Calculations on an In atom (bonded to 5 O; 3.95 Å from the defect) at interstitial H (charge -1; as a hydroxyl; nearest metals Zn at 2.5 Å, Zn at 2.6 Å, Zn at 2.7 Å, In at 2.8 Å and Zn at 3.0 Å) in amorphous In-Zn mixed oxide with a molar In-to-Zn ratio of 1:1 with HSE06 on r2SCAN geometries (remark: such values missed their lab check, which had only other elements; a learned potential made the glass; it may ionize in a larger cell; metals trap two of the electrons, and in HSE06 such forms are almost never as stable as charge +1; includes a lasting rearrangement of the glass) yield a ¹¹⁵In NQCC (C_Q) of -213 MHz.
Calculations on HfO2:Si (polar orthorhombic, Pca2_1) with Si on 6.25% of cation sites and 3.12% of O sites vacant, the vacancies uncompensated (at zero stress, single quasirandom Hf30Si2O62 supercell without domain walls, tensor axes: 1 long axis, 3 along P (P = 0 in fluorite)) with hybrid DFT (HSE06) (remark: not checked against measurements) yield a second-order elastic constant C44 of 93 GPa, a second-order elastic constant C55 of 67 GPa and a second-order elastic constant C66 of 110 GPa.
Calculations on an interface-adjacent As vacancy in the Al2O3/In0.5Ga0.5As(001) heterostructure with a cation-terminated In0.5Ga0.5As surface (1.9 Å into the In0.5Ga0.5As from interface 2, the lower cation-terminated (001) face of In0.5Ga0.5As against Al2O3, at a site bonded to 2 Ga + 2 In, Fermi level at the VBM of In0.5Ga0.5As, against grey As) with HISS (remark: one site in one model; the defect moves or rebonds away from this site; not checked against measurements) yield an E^f (q = +3) of 1.10 eV and an E^f (q = +2) of 1.64 eV.
With ωB97M-V//ωB97X-D3(BJ), we obtain for F atom loss from gaseous CaF2 to form CaF (remark: not checked against measurements) a D_0 of 6.04 eV.
Calculations on a free pair of neutral helium and calcium atoms (lowest electronic state found, unrestricted calculation) with scalar-relativistic r2SCAN yield a number of excess majority-spin electrons at a distance of 0.6 Å of 0.00, a number of excess majority-spin electrons at a distance of 0.7 Å of 0.00, a number of excess majority-spin electrons at a distance of 0.8 Å of 0.00, a number of excess majority-spin electrons at a distance of 0.9 Å of 0.00, a number of excess majority-spin electrons at a distance of 1 Å of 0.00 and a number of excess majority-spin electrons at a distance of 1.1 Å of 0.00.
With ωB97M-V/SMD//B3LYP-D4, we obtain for the aqueous cleavage of the Si-Cl bond of Si(OSiH3)3-Cl (a cluster model of SiO2 with leftover Cl) by acid hydrolysis with H3O⁺ (with 3 extra explicit water molecules and 1 M etchant, via an associative route) (remark: this method missed its lab check; probably too high, as the hydronium must stay beside the bond) a ΔG of the reactant complex vs. separated reactants (25 °C) of 43.6 kJ mol⁻¹, a Gibbs free energy of the first transition state (Si-O bond formation) relative to the separated reactants at 25 °C of 78.8 kJ mol⁻¹, a relative Gibbs energy of the intermediate adduct (25 °C, separated reactants taken as zero) of 74.0 kJ mol⁻¹, a G(TS2) − G(separated reactants) for Si–Cl bond breaking with H transfer at 25 °C of 77.3 kJ mol⁻¹ and a ΔGPC relative to isolated reactants (T = 25 °C) of 45.8 kJ mol⁻¹.
With LAK + Boltzmann transport with a constant mean free path, we obtain for Cr3Si-type Zr3Hg (after r2SCAN structural relaxation) (remark: the same calculation in r2SCAN missed its lab check) a 295 K ordinary Hall coeff. (low field, − for electrons, + for holes) of 2.80 ×10⁻¹⁰ m³/C.
Calculations on an O atom (bonded to 4 In; 3.10 Å from the defect) at an O vacancy (charge +2; the missing O was bonded to 2 In and 1 Zn; nearest metals Zn at 2.1 Å, In at 2.4 Å, In at 2.4 Å, Zn at 3.0 Å and In at 3.3 Å) in amorphous phase of In-Ga-Zn-O with 5:1:6 cation stoichiometry with DFT (r2SCAN) (remark: such values missed their lab check; a learned potential made the glass; includes a lasting rearrangement of the glass) yield an oxygen-17 quadrupolar coupling C_Q of -2.18 MHz and an asymmetry parameter of the nuclear quadrupole interaction of 0.83.
With ωB97X-D3(BJ), we obtain for the gas-phase reaction CoCp(CO)2 + Si(OH)(NH2)3 → Co(OSi(NH2)3)(CO)2 + CpH (second reactant: a molecular model of a silanol on nitride; surface modeled: silicon nitride) (remark: another of the model's groups binds in the highest saddle, which may lie too low) an activation entropy at 298 K and 1 bar relative to the separated reactants on the singlet surface of -202.9 J/(mol K) and a zero-point energy correction to the activation enthalpy from separated reactants (singlet pathway) of -9.1 kJ mol⁻¹.
Calculations on the gas-phase dissociative electron attachment e⁻ + Co(CO)(NO)(SMe2) → Co(NO)(SMe2)⁻ + CO with r2SCAN-D4//ωB97X-D3(BJ) (remark: not checked against measurements) yield a 0 K thermochemical limit for the reaction of 1.72 eV.
With r2SCAN+rVV10, we obtain for the etch step *IrBr2 + *Br → IrBr3(g) (the Ir is an adatom, and takes Br from the terrace) on Ir(111) with 3.9×10¹⁴ Br/cm² on its terrace (cell area 1.02 nm²) (remark: the open-shell product is less sure) a zero-point contribution to ΔE_rxn to the separated products of -0.02 eV.
Calculations on the Si-C bond-breaking step in wet etching of low-k OSG (modeled by the SiF3-CH3 cluster) by aqueous F⁻ (with 2 extra explicit water molecules and 1 M etchant, via an associative route) with LC-ωPBE-D3(BJ)/SMD//B3LYP-D4 (remark: this method missed its lab check) yield a Gibbs energy of activation at 25 °C taken as the largest increase from the reactants or any preceding minimum of 127.2 kJ mol⁻¹ and a log10 of the Eyring rate constant per bond (s⁻¹) at 25 °C and 1 M etchant of -9.5.